- RaSr4Cl10 (R-3m, No. 166): DFT-HSE06 theoretical band gap 6.49 eV
- ZnInGaTeSe3 (P1, No. 1): r²SCAN+rVV10 elastic constant (C11) 55.9 GPa, elastic constant (C12) 27.3 GPa, elastic constant (C13) 32.9 GPa, elastic constant (C22) 57.2 GPa, elastic constant (C23) 33.1 GPa, elastic constant (C33) 58.0 GPa